Computed values

Compound  Symmetry  Functional  Result
Ti2Pd9Zn  P4/mmm  r²SCAN  electric field gradient Vzz at Ti 0.06 ×10²¹ V/m²; η of the EFG at Ti 0.00; Ti NQCC (absolute value) 0.378 MHz; highest ν_NQR(Ti) 0.081 MHz; electric field gradient Vzz at Zn 0.78 ×10²¹ V/m²; η of the EFG at Zn 0.00
C7H8AgN3O4  P-1  r²SCAN+rVV10 shifted to the HSE06 gap  static index of refraction (electronic only) 1.80; ε_inf 3.25; index of refraction at 589 nm 1.85; birefringence Δn at long wavelengths 0.280; 589 nm birefringence 0.321; V-number 22
MoZn3  Cmmm  r²SCAN  E_f 0.0 eV/atom
Sr3Pd20Si6  Fm-3m  r²SCAN  volume-normalised absorption cross-section of a small spherical particle in water over 400–700 nm 20 μm²/μm³; volume-normalised absorption cross-section of a small spherical particle in water over 700–1350 nm 5.3 μm²/μm³
SrIrGa2  R-3m  r²SCAN  width of the photon-energy range with hyperbolic dispersion 0.24 eV; mean imaginary part of the interband dielectric function from 800 to 2500 nm 22
Ti2Cr3Co  R-3m  r²SCAN  CIE 1976 lightness 82; CIE 1976 a* coordinate 0.00; yellowness (b*) 2; chroma C* 2
Rb2ZrMo3O12  C2/c  r²SCAN  electric field gradient Vzz at Rb 1.31 ×10²¹ V/m²; η of the EFG at Rb 0.78; Rb NQCC (absolute value) 4.23 MHz; highest ν_NQR(Rb) 2.32 MHz; electric field gradient Vzz at Zr -4.23 ×10²¹ V/m²; η of the EFG at Zr 0.67
InPS4  I-4  r²SCAN  elastic stiffness constant C16 1.5 GPa